We ran r²SCAN ΔSCF on r²SCAN+rVV10 geometries on an O atom (in C2H6GaO3; bonded to O and Ga, and to Ga of the surface) of the adsorbed product of the step O-GaMe2* + O3 → O-GaMe(OOOMe)* (earlier: GaMe3 binds at O-H and loses Me as CH4) on hydroxylated β-Ga2O3(010) surface with 5.8 terminal and 5.8 bridging OH groups per nm² (coverage 0.73 per nm²) (remark: its lab check passed, but had no case like this; the product may have lower forms) and found that its O 1s binding energy (referenced to the vacuum level of the adsorbate-free surface, calibrated to one measured line) is 537.41 eV, its oxygen 1s core-electron binding energy shift (ΔCEBE) from the same level in the substrate is 1.68 eV, its initial-state term of ΔE_B(O 1s) relative to the substrate line is 1.65 eV and its O 1s XPS shift due to final-state effects, measured from the substrate's own peak is 0.03 eV.